First-principles data

crystal	space group	method	result
Heusler AuCuZn2	No. 225	DFT-r2SCAN	heat of formation -0.15 eV/atom
Cl2F2Te	No. 113	r²SCAN+D4	electric field gradient V_zz at the Cl site 28.67 10²¹ V/m²; EFG asymmetry parameter η at Cl 0.09; ³⁵Cl nuclear quadrupole resonance frequency 28.35 MHz; ³⁵Cl NQCC 56.63 MHz
Al3Zr2	No. 43	DFT-r2SCAN	cell volume per atom 18.6 Å^3/atom
CdMg2Pt	No. 225	DFT-r2SCAN	net spin moment 0.00 μB/atom
Na24BeTe7F12	Amm2	DFT-r2SCAN	shear elastic modulus 23 GPa; Young modulus 57 GPa
BaP2Pd	No. 63	DFT-r2SCAN	mass per unit volume 5.31 g/cm^3; energy relative to the most stable decomposition products -23 meV per atom; cohesive energy 4.22 eV/atom; total DOS at the Fermi energy 0.19 per eV per atom
ITe	No. 166	DFT-r2SCAN	net spin moment 0.00 μB/atom
Cl4Hg5	No. 12	DFT-HSE06	calculated lowest direct bandgap 2.80 eV
TlInS2	P63/mmc	r²SCAN+rVV10	heat of formation -0.71 eV/atom
AsBrZr	No. 59	r²SCAN+D4, averaged at 300 K	mean hole effective mass m_h* 0.28 m₀
Pt2ZnIn2Sn	P-4m2	DFT-r2SCAN	mass per unit volume 10.73 g/cm^3; energy relative to the most stable decomposition products 25 meV per atom; cohesive energy 4.02 eV/atom; total DOS at the Fermi energy 0.36 per eV per atom
MgO2	P63/mmc	DFT-HSE06	net spin moment 0.00 μB/atom
As2CsSnZn4	No. 123	DFT-r2SCAN	mass per unit volume 5.72 g/cm^3; energy relative to the most stable decomposition products 34 meV per atom; cohesive energy 2.24 eV/atom; total DOS at the Fermi energy 0.10 per eV per atom
In4Se5Te	No. 6	r²SCAN+rVV10	effective hole mass m_h* along the direction of largest mass 2.733 m₀; splitting between the top two valence bands at the VBM 0.11 eV; average in-plane m_h* 1.40 m₀
SrTa2O2Cl8	P4/nnc	DFT-HSE06	calculated lowest direct bandgap 4.09 eV; calculated electronic band gap E_g with SOC included 3.92 eV
TlTaO2I2	Amm2	r²SCAN+rVV10	net spin moment 0.00 μB/atom